the bond-breaking step Ir(CH2CHCH2)(CO)3* → Ir(CH2CCH2)(CO)3* + hydrogen adatom on iridium (211) with a preadsorbed CH2CHCH2 density of 2.2 nm⁻² (1.82 nm² surface supercell) was studied in harmonic transition-state theory on optB88-vdW//rev-vdW-DF2 (remark: the same calculation in rev-vdW-DF2 missed its lab check on clean surfaces' barriers; may be too fast, as any rise to the separated fragments isn't counted), where its base-10 logarithm of the reaction probability per incident gas molecule at 300 °C, if not blocked by the layer equals 0.0.
CH3OH* → CH3O* + H* on Rh(211) with 1.7 hfac ligands per nm² preadsorbed (1.78 nm² cell, hfac: hexafluoroacetylacetonate) was studied in harmonic transition-state theory on RPBE//rev-vdW-DF2 (remark: the layer has a lower arrangement that the search missed; the search may have missed a lower arrangement of the layer; any barrier to entering the layer is left out), where its base-10 logarithm of the reaction probability per incident gas molecule at 300 °C, if not blocked by the layer equals -7.2.